Calculated properties

CoRuF6 (cobalt ruthenium fluoride) (space group R-3), at 3 GPa by r2SCAN+rVV10 -> volume per atom 11 Å^3/atom
CsRbBi2S4 (space group C2), +2.4% shear strain between [100] and [010] by RS-DDH -> theoretical Eg^dir 3.312 eV
RbNa2AuO2 (space group Pnnm) by HSE06 (remark: without LO-TO splitting) -> highest Γ-point phonon frequency 616 cm^-1
Mo-Rh-Cu compound Mo2RhCu (space group Pmmm), at the lattice parameters of Mo2RhPt by PBEsol -> electron-phonon interaction constant lambda 0.688, conduction-electron mean free path at 300 K 5.304 nm
ZnMgPoTe (space group Cc) by SCAN -> orientationally averaged effective hole mass (harmonic average) 0.251 m_0
Ba2LaTaO6 (space group R-3), -1% biaxial strain in the (0001) plane by HSE06 -> theoretical Eg^dir 4.976 eV
Sr2AgAuO4 (strontium silver gold oxide) (space group C2/m), (100) biaxial strain, ε = +0.5% by HSE06 -> lattice constant a 7.020 Å, cell length b 9.902 Å, unit cell dimension c 3.627 Å, calculated density 7.168 g/cm^3, average nearest-neighbor distance 2.148 Å, minimum first-shell distance around Sr 2.549 Å
Ta-Pt compound TaPt (space group Amm2) by r2SCAN -> lowest optical phonon frequency at Γ (imaginary shown as negative) 76.59 cm^-1
HfSnK2TeSe3 (space group Pm) by PBEsol -> shear sound speed (polycrystalline) 1.977 km/s, Debye temperature from elastic wave velocities 212.5 K
Ga5InTe3Se3 (space group Cm) by rVV10 -> ΔHf -0.4 eV/atom
Cs2KMoI6 (cesium potassium molybdenum iodide) (space group Fm-3m) by PBEsol+SOC -> theoretical electronic band gap 1.2 eV
Zr-Co-Ni-Zn compound ZrCoNiZn (space group F-43m) by rSCAN -> density of states N(E) averaged over approximately EF ± 0.2 eV 0.810 states/eV per atom, Fermi velocity averaged over the Fermi surface 3.179 10⁵ m/s
LaIr3B2 (lanthanum iridium boride) (space group P6/mmm) by HSE06 (remark: doubtful: it relaxed to a cell whose proportions differ from the given one's by over 8%) -> lowest optical phonon frequency at Γ (imaginary shown as negative) 102.4 cm^-1
V2Ba2Se2OF2 (space group I4/mmm), under uniaxial strain of -1.5% in the [100] direction by r2SCAN+D3(BJ) (remark: not the ground state) -> magnetic moment per atom 0.7 μB/atom
Sr4GeSI2 (space group P2/m) by optB88-vdW -> volume per atom 36 Å^3/atom
MnAgCuSiTe4 (space group I-4) by HSE06 -> max. atomic spin moment ms 4.655 μ_B
InHg2AgSe2S2 (space group Cm) by HSE06 -> theoretical electronic band gap 0.4 eV
Fe-Co-Ga compound FeCo2Ga (space group Fm-3m), +1.5% axial strain along [111] at fixed cross-section by HSE06 -> density of states N(E) averaged over approximately EF ± 0.2 eV 0.616 states/eV per atom, spin polarisation near the Fermi level -61.78 %, max. atomic spin moment ms 3.269 μ_B, E_strain 2.346 meV per atom, applied uniaxial stress (σ > 0 for tension) 3.864 GPa
Al2In2SbAs3 (space group P-4m2), under uniaxial strain of +0.75% in the [001] direction by LDA -> E_strain 0.252 meV per atom, applied uniaxial stress (σ > 0 for tension) 0.415 GPa
Nb-W compound Nb3W5 (space group I-4m2) by BEEF-vdW -> volume per atom 17 Å^3/atom
Mo2TaVC2 (space group Cm), on the lattice of Ti2TaVC2 by AM05 -> density of states N(E) averaged over approximately EF ± 0.2 eV 0.638 states/eV per atom
YSc2GaN4 (space group Pmm2) by PBEsol -> orientationally averaged effective hole mass (harmonic average) 1.477 m_0, Hill shear modulus 38.38 GPa, Young's modulus (Voigt–Reuss–Hill average) 105.5 GPa, VRH Poisson's ratio 0.374, polycrystalline longitudinal sound velocity 6.554 km/s
Ru-Ga-Al compound RuGa2Al6 (space group P-62m) by rev-vdW-DF2 (remark: doubtful: it includes the strain energy of another functional's geometry) -> ΔHf -0.2 eV/atom
CaNi4GeP2 (space group P4/mmm) by MS-B86bl -> density of states N(E) averaged over approximately EF ± 0.2 eV 0.600 states/eV per atom
α-platinum dioxide (space group P63mc), (0001) biaxial strain, ε = -1% by r2SCAN+D3(BJ) -> lattice constant a 3.097 Å, unit cell dimension c 8.412 Å, calculated density 10.79 g/cm^3, average nearest-neighbor distance 2.028 Å, minimum first-shell distance around Pt 2.027 Å, maximum distance from Pt to its first-shell neighbors 2.028 Å [experiment: unstrained PtO2 (CdI2-type II, doubled c, P63mc): a = 3.1, c = 8.32 Å (X-ray powder diffraction); unstrained PtO2 (phase not stated): density 10200 kg/m³ (298 K)]
CdSiN2 (space group I-42d), +1.2% biaxial strain in the (001) plane by r2SCAN -> static k value 12
YSc3Ga2N6 (yttrium scandium gallium nitride) (space group P2/m) by PBEsol -> CBM effective mass 0.20 m_0
trigonal selenium (space group P3121), at 4 GPa by MS-PBEl -> theoretical electronic band gap 0.5 eV [experiment: Se (P3121) at ambient pressure: band gap 1.8 eV (0 K)]
Rb2PdAsP (space group P21/m) by PBEsol -> shear sound speed (polycrystalline) 1.630 km/s, Debye temperature from elastic wave velocities 176.1 K
L12 MnPt3 (space group Pm-3m), +0.8% biaxial strain in the (110) plane by HLE17 -> density of states N(E) averaged over approximately EF ± 0.2 eV 0.865 states/eV per atom, Fermi velocity averaged over the Fermi surface 4.068 10⁵ m/s, spin polarisation near the Fermi level -12.19 %, max. atomic spin moment ms 4.324 μ_B [experiment: unstrained MnPt3 (Cu3Au type, Pm-3m): ordered moment 3.6 μB (for Mn, 77 K, atomically ordered)]
Al2Ge2O7 (space group C2/m) by HSE06 -> theoretical Eg^dir 5.786 eV
Rh-Zn-In compound Rh2ZnIn (space group P4/mmm), (110) biaxial strain, ε = +2% by PBEsol -> lowest optical phonon frequency at Γ (imaginary shown as negative) 113.2 cm^-1